Simulation summary

DLPNO-CCSD(T)/CBS//B3LYP-D4 plus ωB97M-V/SMD solvation gives the aqueous cleavage of the Si-Si bond of SiH(NH2)2-SiH3 (a cluster model of silicon-rich nitride) by OH⁻ (explicit solvation by 3 further H2O, 1 mol dm⁻³ etchant, by an associative mechanism) (remark: this method missed its lab check; the change with temperature is unreliable) a log10 of the Eyring rate per bond in s⁻¹ (80 °C, 1 mol/L of etchant) of 4.1. LC-ωPBE-D3(BJ)/SMD//B3LYP-D4 gives the Ge–H bond-breaking reaction between the NH2O⁻ anion and the Ge model cluster GeH(GeH3)2-H with water as solvent (with 3 extra water molecules treated explicitly, 1 mol L⁻¹ etchant, direct pathway involving no adduct) (remark: this method missed its lab check; the change with temperature is unreliable; ωB97M-V's barriers for Ge and SiGe are far above those from measured etch rates) a log10 of the Eyring rate per bond in s⁻¹ (80 °C, 1 mol/L of etchant) of -8.1. PBE0-D3(BJ)/SMD//B3LYP-D4 predicts that the aqueous cleavage of the Ge-Ge bond of Ge(GeH3)(OH)2-GeH3 (a cluster model of germanium) by acid hydrolysis with H3O⁺ (3 further explicit waters, etchant at 1 mol/L, direct path with no adduct) (remark: this method missed its lab check; the change with temperature is unreliable; probably too high, as the hydronium must stay beside the bond; ωB97M-V's barriers for Ge and SiGe are far above those from measured etch rates) has a log10 of the Eyring rate per bond in s⁻¹ (80 °C, 1 mol/L of etchant) of -14.2 and a log10 of the Eyring rate per bond in s⁻¹ (160 °C, 1 mol/L of etchant) of -11.2. LC-ωPBE-D3(BJ)/SMD//B3LYP-D4 predicts that the aqueous cleavage of the In-As bond of InCl2(H2O)-AsH2 (a cluster model of InAs) by water (3 further explicit waters, in pure water, hydrolysis) (remark: this method missed its lab check; the change with temperature is unreliable; the metal has fewer neighbors than in many solids, so may react far more easily than its film; the metal may hold too few waters; ωB97M-V's barriers on metals are below measured ones) has a log10 of the Eyring rate per bond in s⁻¹ (80 °C, in pure water) of 1.1 and a log10 of the Eyring rate per bond in s⁻¹ (160 °C, in pure water) of 1.6. DLPNO-CCSD(T)/CBS//B3LYP-D4 plus ωB97M-V/SMD solvation predicts that the aqueous cleavage of the Si-O bond of Si(OH)2(O⁻)-OSiH3 (a cluster model of SiO2 in an alkali) by F⁻ (3 further explicit waters, etchant at 1 mol/L, associative path) (remark: this method missed its lab check; the change with temperature is unreliable; continuum solvation is poor at so high a charge) has a log10 of the Eyring rate per bond in s⁻¹ (80 °C, 1 mol/L of etchant) of 1.5. PBE0-D3(BJ)/SMD//B3LYP-D4 gives the aqueous cleavage of the Ge-O bond of Ge(OH)3-OSiH3 (a cluster model of SiGe's oxide) by two HF (3 further explicit waters, etchant at 1 mol/L, its parts already together, associative path) (remark: this method missed its lab check; the change with temperature is unreliable) a log10 of the Eyring rate per bond in s⁻¹ (80 °C, 1 mol/L of preassociated etchant) of 3.1. ωB97M-V/C-PCM//B3LYP-D4 gives Si–N bond cleavage by aqueous OH⁻ in the silicon nitride cluster model Si(NH2)(OH)2-NH2 (explicit solvation by 3 further H2O, 1 mol dm⁻³ etchant, by an associative mechanism) (remark: this method missed its lab check; the change with temperature is unreliable; ωB97M-V's Si-N barriers are far below those from measured etch rates) a log10 of the Eyring rate per bond in s⁻¹ (80 °C, 1 mol/L of etchant) of 4.1. PBE0-D3(BJ)/SMD//B3LYP-D4 gives the aqueous oxidation of the Si-Ge bond of SiH2(GeH3)-GeH3 (a cluster model of SiGe) by peracetic acid with HF (3 extra waters included explicitly, relative to the preassociated etchant at 1 M, single-step oxidation path) (remark: this method missed its lab check; the change with temperature is unreliable; ωB97M-V's barriers for Ge and SiGe are far above those from measured etch rates) a log10 of the Eyring rate per bond in s⁻¹ (80 °C, 1 mol/L of preassociated etchant) of -4.4. ωB97M-V/C-PCM//B3LYP-D4 gives H3O⁺-mediated Al–As bond hydrolysis in AlCl2(H2O)–AsH2 (AlAs cluster model) in aqueous solution (hydrolytic pathway, 1 M etchant, 3 added explicit waters) (remark: this method missed its lab check; the change with temperature is unreliable; the metal has fewer neighbors than in many solids, so may react far more easily than its film; the metal may hold too few waters; ωB97M-V's barriers on metals are below measured ones) a log10 of the Eyring rate per bond in s⁻¹ (80 °C, 1 mol/L of etchant) of 3.8 and a log10 of the Eyring rate per bond in s⁻¹ (160 °C, 1 mol/L of etchant) of 3.6. PBE0-D3(BJ)/SMD//B3LYP-D4 predicts that Si–N bond cleavage in Si(NH2)3-N(CH3)SiH3 (a cluster model of SiCN) by OH⁻ in aqueous solution (explicit solvation by 3 further H2O, 1 mol dm⁻³ etchant, by an associative mechanism) (remark: this method missed its lab check; the change with temperature is unreliable; ωB97M-V's Si-N barriers are far below those from measured etch rates) has a log10 of the Eyring rate per bond in s⁻¹ (80 °C, 1 mol/L of etchant) of 1.2. r2SCAN-D4/SMD//B3LYP-D4 predicts that the aqueous cleavage of the Zn-O bond of Zn(OH)(H2O)2-OZn(OH)(H2O)2 (a cluster model of an oxide of In, Ga, Zn or Sn, such as IGZO or ITO) by NH3 (3 further explicit waters, etchant at 1 mol/L, a path on which the metal first binds the new group) (remark: this method missed its lab check; the change with temperature is unreliable; the metal has fewer neighbors than in many solids, so may react far more easily than its film; the metal may hold too few waters; ωB97M-V's barriers on metals are below measured ones; forms with a further bridge, which can be much lower, were left out) has a log10 of the Eyring rate per bond in s⁻¹ (80 °C, 1 mol/L of etchant) of 7.6. r2SCAN-D4/SMD//B3LYP-D4 predicts that the Si(SiH3)2(OH)-H + HO2⁻ reaction (aqueous Si-H oxidation, cluster model of Si) (with 3 extra water molecules treated explicitly, 1 mol L⁻¹ etchant, oxidation via a multistep mechanism) (remark: this method missed its lab check; the change with temperature is unreliable) has a log10 of the Eyring rate per bond in s⁻¹ (80 °C, 1 mol/L of etchant) of 8.0.